Computed values

r2SCAN meta-GGA predicts that Cu4FeS4 (space group I-42m) has a volumetric mass density of 4.86 g/cc, a formation energy ΔEcp relative to the most competing phases of 4 meV atom⁻¹, a cohesive energy of 3.94 eV/atom and a DOS at EF of 0.30 per eV per atom.